Calculated properties

crystal; symmetry; case; theory; remark; result
gas-phase reaction WBr3I2 + HI → WBr2I3 + HBr; -; -; r²SCAN-D4//ωB97X-D3(BJ); "the same calculation in ωB97M-V missed its lab check on activation energies; the saddle lies below the separated products; strong spin-orbit coupling is left out"; activation enthalpy at 298 K (from separated reactants, doublet path) 6.8 kJ/mol
am-Ga2O3; -; "Ga atom (bonded to 4 O; 3.18 Å from the defect) at interstitial H (charge +1; as a hydroxyl; nearest metals Ga at 2.3 Å, Ga at 2.4 Å, Ga at 2.4 Å, Ga at 2.5 Å and Ga at 2.9 Å)"; r2SCAN; "not checked against measurements; a learned potential made the glass; without the cell's charged background, about 0.2 eV higher per unit of positive charge; with the core hole its sign may differ"; "initial-state Ga 1s binding-energy shift (relative to its element's mean in the defect-free film) 0.83 eV; initial-state Ga 1s binding-energy shift (relative to the same atom without the defect) 0.36 eV"
CH2CH2I* on hfac-precovered Rh(111) (1.3 hfac/nm²); -; 1.57 nm² cell, hfac: hexafluoroacetylacetonate; rev-vdW-DF2; "this method missed its lab check on clean surfaces; an adsorbed state may be short-lived"; formation energy (against CH4(g), HI(g) and H2(g)) 0.30 eV
amorphous Ga-Zn-O with Ga:Zn = 1:2; -; "O atom (of a hydroxyl; neighbours Zn at 2.00 Å (which has 4 O), Zn at 2.05 Å (4 O), Zn at 2.34 Å (5 O); H at 0.981 Å; 0.98 Å from the defect) at interstitial H (charge +1; as a hydroxyl; nearest metals Zn at 2.3 Å, Zn at 2.4 Å, Ga at 2.6 Å, Zn at 2.7 Å and Zn at 3.1 Å), broadened by 1 eV, energy scale aligned to the experimental peak of ZnO"; r²SCAN with a full core hole; "not checked against measurements; a learned potential made the glass; includes a lasting rearrangement of the glass"; "peak cross-section of the O K-edge absorption (1st of 3 peaks) 1.38 Mb; peak cross-section of the O K-edge absorption (2nd of 3 peaks) 1.35 Mb; peak cross-section of the O K-edge absorption (3rd of 3 peaks) 0.39 Mb"
F on N's site with added H near the interface of SiO2 on the polar faces of GaN; -; 3.2 Å deep in GaN, interface 1, Ga-face (0001) GaN/SiO2; TASK; "one site in one model; shallow levels aren't counted; its depth differs with its charge"; "stable charge with the Fermi level at the VBM of GaN 3 e; stable charge with the Fermi level at the CBM of GaN 1 e"
α-cristobalite SiO2(101) with 4.9 single silanols per nm²; -; "band of the antisymmetric Hf-N stretch of N bonded to two C and Hf (mixed with the rock of CH3 bonded to N; symmetric N-C stretch of CH3 bonded to N; one mode per cell) at the reacting site after the step Zn-O-H* + Hf(NMe2)4 → Zn-O-Hf(NMe2)3* + HNMe2 (earlier: ZnMe2 binds at O-H and loses Me as CH4, then H2O replaces the grafted group's Me with OH, releasing CH4), 1.6 nm² cell"; PBEsol; "not checked against measurements; the product may have lower forms; rough, from few k-points"; infrared intensity (per cell, summed over both in-plane directions) 40 km/mol
vacant Si site on the Si-terminated (101) facet of LaSi2 (structure type ThSi2); -; unreconstructed surface; r2SCAN; "not checked against measurements; its lowest form is 2 × Si vacancy plus Si adatom; a lower path may exist; a lower form of the defect may exist; may not be converged with the cell's size; uses lower magnetic states in which it wasn't relaxed; another, rearranged cut of this plane is lower; this ideal face wouldn't be stable in equilibrium"; "Vineyard attempt frequency (across [010]) 3.4 THz; magnitude of the saddle's imaginary frequency (across [010]) 3.2 THz"
OH-covered monoclinic HfO2(-111) (2.3 terminal OH nm⁻², 2.3 bridging OH nm⁻²); -; band of the symmetric Hf-O stretch of OH bonded to two Hf (2 modes per cell) at the reacting site before the step O-H* + O-Hf(OH)3* → (O)2Hf(OH)2* + H2O (earlier: HfCl4 binds at O-H and loses Cl as HCl, then H2O replaces the grafted group's Cl with OH, releasing HCl (three times)), 1.3 nm² supercell; r²SCAN+rVV10; "such values missed their lab check in r2SCAN+rVV10; less sure, as it couples to atoms that were held"; "harmonic wavenumber of the band's lowest mode 488 cm-1; harmonic wavenumber of the band's highest mode 499 cm-1"
nickel; No. 225; P at a vacancy trap site, ferromagnetic state, vacancies in thermal equilibrium, PH3 and H2 partial pressures both 1 bar, provided no compound forms; RPBE; "not checked against measurements; beyond the dilute limit, so only a formal value"; "log10 of the solubility in P atoms per host atom (100 °C) 11.9; log10 of the solubility in P atoms per host atom (400 °C) 7.3; log10 of the solubility in P atoms per host atom (800 °C) 5.4"
amorphous mixed oxide of indium, gallium and zinc in the atomic proportions 2:1:2; -; Zn atom (bonded to 4 O at 1.96 to 2.05 Å), defect-free, melt-quenched sample 7; r²SCAN with semicore states; "such values missed their lab check; a learned potential made the glass"; quadrupole coupling C_Q of ⁶⁷Zn -17.4 MHz
amorphous Ga-Zn-O with Ga:Zn = 1:1; -; "O atom (bonded to 4 Zn; 3.20 Å from the defect) at an O vacancy (charge 0; the missing O was bonded to 2 Ga and 1 Zn; nearest metals Ga at 1.6 Å, Zn at 1.7 Å, Ga at 2.8 Å, Zn at 3.0 Å and Ga at 3.2 Å)"; HSE06 on r²SCAN geometries; "such values missed their lab check; a learned potential made the glass"; quadrupole coupling C_Q of ¹⁷O -3.96 MHz
diamond cubic silicon; -; substitutional Zn complexed with a Na interstitial defect (Zn_Si–Na_i), charge 0, spin 1/2, about Cs symmetry, nucleus: Si with 4 Si at 2.35 to 2.36 Å, 3.75 Å from the atom with the most spin, mean of 2 alike; DD-PBE0 on HSE06 geometries; probably depends on the cell's size; net spin on the atom (in its Voronoi cell) 0.032 electrons
amorphous Ga-Zn-O with Ga:Zn = 5:1; -; "Ga atom (with a share of the trapped electrons; neighbours O at 1.87, 1.87 and 1.94 Å; nearest metal Ga at 2.39 Å; 1.63 Å from the defect) at an O vacancy with one H 2.2 Å away (charge -1; as H on metal; the missing O was bonded to 2 Ga and 1 Zn; the metals nearest to the vacant site are Ga at 1.6 Å, Ga at 1.7 Å, Zn at 2.4 Å, Ga at 3.0 Å and Ga at 3.1 Å)"; HSE06 ΔSCF on r²SCAN geometries; "not checked against measurements; a learned potential made the glass; metals trap two of the electrons; without the cell's charged background, about 0.2 eV higher per unit of positive charge"; core-level Ga 2p binding-energy shift (relative to its element's mean in the defect-free film) -0.29 eV
S-substituted anatase TiO2(001) (5.5 O per nm² replaced by S, starting from the bare surface); -; reaction O(surface) + H2S(g) → S(surface) + H2O(g), surface unit cell of 1.28 nm²; RPBE//r²SCAN+rVV10; "not checked against measurements; the starting surface has a lower form"; mean reaction energy (from 3.1 per nm² up to this coverage) 0.18 eV
additional C atom in a-W2N; -; in one cell, at the highest saddle of the easiest endless path, with nearby atoms W 1.97, W 2.05, W 2.13, W 2.13, W 2.13 Å away, without zero-point energy; r2SCAN; "not checked against measurements; the glass itself settled at a site, which makes this unsure; a most stable site has a host atom moved to another place, and a lower one may have been missed; for H in metallic glasses such barriers are mostly above the measured ones; a learned potential made the glass"; activation energy of diffusion 3.10 eV
hafnon (hafnium orthosilicate); -; N on the O site complexed with antisite Si on the Hf sublattice (N_O–Si_Hf), lowest-energy structure taken separately for each charge; HSE06; not checked against measurements; "relaxation volume (charge -1, Fermi level at the valence band top) -4.4 Å³; relaxation volume (charge -1, Fermi level at the conduction band bottom) -8.4 Å³; slope of the formation energy with tensile biaxial strain in the (001) plane (charge -1, Fermi level at the valence band top) 241 meV/%; slope of the formation energy with tensile strain under uniaxial stress along [100] (charge -1, Fermi level at the valence band top, minimum over orientations) 60 meV/%; slope of the formation energy with tensile strain under uniaxial stress along [100] (charge -1, Fermi level at the valence band top, maximum over orientations) 169 meV/%"
C2H5 on the Ru(0001) surface at a cod precoverage of 1.3 molecules nm⁻²; -; 1.59 nm² cell, cod: 1,5-cyclooctadiene; r²SCAN+rVV10//rev-vdW-DF2; the same calculation in rev-vdW-DF2 missed its lab check on clean surfaces; formation energy (against CH4(g) and H2(g)) 0.95 eV
cubic indium(III) oxide; -; Mg on the In site (Mg_In), In site type: 6 × O at mean 2.19 Å, spin polarization 2 μB at q = +1 and 1 μB at q = 0; HSE06; "the same atoms are lower as another defect; from an extrapolated curve; such barriers missed their lab check, and real ones can be far lower"; "classical capture barrier from the configuration-coordinate curves (electron capture at charge +1) 0.21 eV; Marcus capture barrier (electron capture at charge +1) 0.43 eV"
HI* to H* + I* step over Si-terminated tetragonal MoSi2(112) pre-covered by I at 6.5 per nm²; -; 1.24 nm² surface supercell; rev-vdW-DF2; "the layer has a lower arrangement that the search missed; the surface itself rearranges"; "I-H distance in the transition state (breaking bond) 1.91 Å; magnitude of the transition state's imaginary frequency (rigid slab) 540 cm-1; net Bader charge on the adsorbate in the transition state -0.28 e; zero-point correction to the forward barrier -0.08 eV"
wurtzite GaN with Zn on 12.5% of the cation sites and Ge on 12.5% of the cation sites; -; stress-free, one quasi-random Ga36Zn6Ge6N48 cell; HSE06; not checked against measurements; longitudinal sound speed along c at open circuit 7.94 km/s
acid–base equilibrium [Au(CH3N5)(OH)(H2O)2]²⁺ ⇌ H⁺ + [Au(CH3N5)(OH)2(H2O)]⁺ in aqueous medium; -; ligand, in any protonation state: 5-aminotetrazolate; ωB97M-V/SMD//B3LYP-D4 with 12 explicit outer waters plus a DLPNO-CCSD(T) correction found without them; "the same calculation in ωB97M-V/SMD missed its lab check; the method's mean absolute error on like measurements is 1.9 log units"; pKa at 25 °C -1.9
B3-type ZnO with cation-site occupancies of 25% Li and 25% Ga; -; zero stress, one Zn24Li12Ga12O48 special quasirandom structure (SQS); r²SCAN+rVV10; -; "effective coordination number of Zn 3.8; mean bond length of Zn 1.955 Å; effective coordination number of Ga 3.9; mean bond length of Ga 1.856 Å; effective coordination number of Li 3.7; mean bond length of Li 1.932 Å"
rutile stannic oxide; -; Zn on the Sn site (Zn_Sn), charge -1, spin 1/2, about Cs symmetry, nucleus: Sn with 6 O at 2.06 to 2.07 Å, 3.72 Å from the atom with the most spin; DD-PBE0 on HSE06 geometries; the isotropic part lacks core polarization; "isotropic ¹¹⁹Sn hyperfine coupling a 8.46 MHz; axial ¹¹⁹Sn hyperfine coupling b (A∥ = a + 2b) -0.46 MHz"
reaction Zr(MeCp)(CH3)* → Zr(MeCp)* + CH3* on Al-terminated D023-ZrAl3(110); -; -; r²SCAN+rVV10//rev-vdW-DF2; this method puts whole depositions too far uphill; reaction energy (each species adsorbed separately) 0.00 eV